{"formula": "Ag1 W2", "sg": "P-3m1", "case": "(11-20) surface, 4.6 Å thick film", "xc": "DFT-PBE", "mean nearest-neighbour distance [Å]": 2.596, "film thickness t from the outermost nuclear positions [Å]": 3.031, "shortest interatomic distance [Å]": 2.560}
{"formula": "Sc4Au4Sn3Ge", "sg": "P-43m", "xc": "DFT-HSE06", "calculated VBM–CBM gap [eV]": 0.37}
{"formula": "stannous oxide (SnO)", "case": "F_O center in a sheet, dopant: F, 25%", "xc": "DFT-PBEsol", "vacuum work function [eV]": 3.07}
{"formula": "cobalt dichloride (CoCl2)", "case": "Li_Co center in a sheet, dopant: Li, 14.3%", "xc": "HSE03", "conduction band minimum below the vacuum level [eV]": 7.81}
{"formula": "ordered In0.8Ga0.2Bi", "sg": "I-4m2", "case": "(100) surface, 4.8 Å thick film", "xc": "WC", "IP [eV]": 4.32}
{"formula": "InAlN2", "sg": "R3m", "case": "Pb substituting for Al, 1 in 7", "xc": "DFT-PBEsol", "maximum local spin moment [Bohr magnetons]": 0.145}
{"formula": "B2 N1 P1", "sg": "R3m", "case": "(11-20) surface, 10.1 Å thick film", "xc": "DFT-r2SCAN", "remark": "doubtful: so small a gap may close between the k-points", "calculated VBM–CBM gap [eV]": 0.04}
{"formula": "titanium monohydride (TiH)", "sg": "Fm-3m", "xc": "DFT-r2SCAN", "a-axis length [Å]": 4.180}